Computed values

1. YNi2Sb (P63/mmc): PBEsol energy of formation -0.63 eV/atom
2. Ta4RhNi (I422), in the unit cell of Ta4RhSn: HSE12s density of states within about 0.2 eV of the Fermi level 0.748 states/eV per atom
3. TiCr2AlC2 (P63/mmc), pressurized to 20 GPa: PBEsol density of states within about 0.4 eV of the Fermi level 0.648 states/eV per atom, largest spin moment on one atom 0.000 μB
4. Ag2S (C2/m), in the unit cell of In2S: BEEF-vdW density of states within about 0.2 eV of the Fermi level 0.151 states/eV per atom